Calculated properties

1. bare Cu(111), surface Cu atom (bonded to 9 Cu, and to Ta of the adsorbate; level with the adsorbate-free surface's top heavy atom) beside intact adsorbed TaF5, coverage 1.14 per nm²: RPBE ΔSCF on r2SCAN+rVV10 geometries (remark: its lab check passed, but had no case like this) core-level Cu 2p3/2 binding energy (from the Fermi level, calibrated to one measured line) 932.78 eV, core-level Cu 2p3/2 binding-energy shift (relative to the substrate's own line) -0.03 eV
2. amorphous InGaZnO4 of low density (4.75 g/cm³), Ga atom (bonded to 4 O; 3.40 Å from the defect) at interstitial H (charge -1; as H on metal; nearest metals Ga at 1.6 Å, In at 2.3 Å, Zn at 2.7 Å, Ga at 3.0 Å and Ga at 3.0 Å): r2SCAN (remark: not checked against measurements; a learned potential made the glass; usually not the lowest form at this charge; includes a lasting rearrangement of the glass; without the cell's charged background, about 0.2 eV higher per unit of positive charge; with the core hole its sign may differ) initial-state Ga 1s binding-energy shift (relative to its element's mean in the defect-free film) -0.04 eV, initial-state Ga 1s binding-energy shift (relative to the same atom without the defect) -0.05 eV